DFT results

Ho3Co2Ge4 (C2/m) was studied in r2SCAN, where its distance between the nearest cobalt and germanium atoms equals 2.34 Å, its distance between the nearest holmium and cobalt atoms equals 2.87 Å and its distance between the nearest holmium and germanium atoms equals 2.95 Å.
Within r2SCAN, MnCu5Zn6 (Immm) is found to have a distance between the nearest copper and zinc atoms of 2.53 Å and a distance between the nearest manganese and zinc atoms of 2.64 Å.